Calculated properties

According to PBE+D3(BJ), tsumoite (bismuth monotelluride) (+0.8% biaxial strain in the (0001) plane) has an E_strained − E_unstrained of 0.840 meV atom⁻¹ and a mean in-plane stress σ∥ (positive = tensile) of 0.494 GPa.
According to PBEsol, AlInCu2Se4 (space group I-4) (-3% uniaxial strain along [100]) has an E_strained − E_unstrained of 2.790 meV atom⁻¹ and a stress along the uniaxial loading direction (positive for tension) of -1.251 GPa.
According to MACE-MPA-0 (machine-learned potential), NiCO3 (space group R-3c) (+4.5% shear strain between [11-20] and [1-100]) has an E_strained − E_unstrained of 5.116 meV atom⁻¹ and a τ_shear of 4.008 GPa.
According to SevenNet-0 (machine-learned potential), Zr3NbC4 (space group R-3m) (+1% biaxial strain in the (0001) plane) has an E_strained − E_unstrained of 3.269 meV atom⁻¹ and a mean in-plane stress σ∥ (positive = tensile) of 4.115 GPa.
According to PBE+U, cubic barium titanium oxide (space group Pm-3m) (+2.4% biaxial strain in the (111) plane, other dimensions held) has an E_strained − E_unstrained of 17.19 meV atom⁻¹ and a mean in-plane stress σ∥ (positive = tensile) of 8.493 GPa.
At the rigid-ion Morse (force field) level, TiGeSiO6 (space group P2) (-2% uniaxial strain along [010]) shows an E_strained − E_unstrained of 1.384 meV atom⁻¹ and a stress along the uniaxial loading direction (positive for tension) of -1.277 GPa.
At the PET-OMat-S (machine-learned potential) level, BaZnCO3F2 (space group P63/m) (+3% biaxial strain in the (10-10) plane) shows an E_strained − E_unstrained of 5.640 meV atom⁻¹ and a mean in-plane stress σ∥ (positive = tensile) of 2.130 GPa.
According to PBEsol, a freestanding sheet of ordered TiSe0.25S1.75 (+0.75% uniaxial strain along a shortest lattice vector) (remark: doubtful: the cells may differ in a second way, such as a distortion that only some of them made, so their differences needn't come from the stated change) has an E_strained − E_unstrained of -0.003 meV atom⁻¹ and a uniaxial stress as force per unit width (positive for tension) of 0.486 N/m.
According to EAM (force field), NiPt2Co6Fe5 (space group P4mm) (+3% uniaxial strain along [110], other dimensions held) has an E_strained − E_unstrained of 10.47 meV atom⁻¹ and a stress along the uniaxial loading direction (positive for tension) of 9.307 GPa.
At the PBE level, SnCuMg6 (space group Amm2) (+1% biaxial strain in the (001) plane) (remark: doubtful) shows an E_strained − E_unstrained of 1.028 meV atom⁻¹.
At the SevenNet-0 (machine-learned potential) level, SnSi4 (space group R3m) (-2.4% biaxial strain in the (0001) plane) shows an E_strained − E_unstrained of 10.65 meV atom⁻¹ and a mean in-plane stress σ∥ (positive = tensile) of -3.213 GPa.
At the PET-OMAD-S+D3(BJ) (machine-learned potential) level, Sc3InN4 (space group R-3m) (-4.5% uniaxial strain along [0001]) shows an E_strained − E_unstrained of 24.37 meV atom⁻¹ and a stress along the uniaxial loading direction (positive for tension) of -15.36 GPa.
According to GFN1-xTB (tight binding), ordered AlAs0.75Sb0.25 (space group R3m) (+1.2% biaxial strain in the (10-10) plane) has an E_strained − E_unstrained of 2.038 meV atom⁻¹ and a mean in-plane stress σ∥ (positive = tensile) of 1.174 GPa.
According to LDA, Pb3SSe2 (space group C2/m) (+1.2% biaxial strain in the (001) plane) has an E_strained − E_unstrained of 2.000 meV atom⁻¹ and a mean in-plane stress σ∥ (positive = tensile) of 1.010 GPa.
According to PBE, AlIn2As2Sb (space group P3m1) (-2.4% biaxial strain in the (0001) plane) has an E_strained − E_unstrained of 11.29 meV atom⁻¹ and a mean in-plane stress σ∥ (positive = tensile) of -2.609 GPa.
At the PBE+D3(BJ) level, ordered SnS1.5Se0.5 (space group P3m1) (+2% biaxial strain in the (0001) plane) shows an E_strained − E_unstrained of 7.267 meV atom⁻¹ and a mean in-plane stress σ∥ (positive = tensile) of 2.539 GPa.